Computed values

Ta4Ru5Rh in C2/m by r²SCAN → Drude plasma frequency 2.99 eV, RMS Fermi velocity 3.40 ×10⁵ m/s, ρ0λ product 21.2 ×10⁻¹⁶ Ω m², ωp,min 2.06 eV, highest plasma frequency ωp in any direction 3.80 eV, product of bulk resistivity and mean free path (ρ0λ) along the optimal axis 13.9 ×10⁻¹⁶ Ω m²
BaZn2Bi2 in Pnma by r²SCAN+rVV10 → Drude plasma frequency 0.57 eV, RMS Fermi velocity 4.43 ×10⁵ m/s, ρ0λ product 707 ×10⁻¹⁶ Ω m², ωp,min 0.36 eV, highest plasma frequency ωp in any direction 0.79 eV, product of bulk resistivity and mean free path (ρ0λ) along the optimal axis 387 ×10⁻¹⁶ Ω m²